Calculations on cubic perovskite MgCsF3 with PET-MAD-S 1.6 (machine-learned potential) yield a volume of 14.7 Å³/atom.

With r²SCAN, we obtain for Al5GaP6 [#156] (remark: doubtful: it includes the strain energy of another functional's geometry) a formation energy per atom of -0.71 eV per atom.

Calculations on Na2CoCrO4 [C2/c] with r²SCAN yield a maximum atom-resolved spin moment of 2.840 μB.

Calculations on MoP [#109] with MACE-MPA-0 (machine-learned potential) yield a softest optical mode frequency at q = 0 (negative if unstable) of 143.1 cm-1.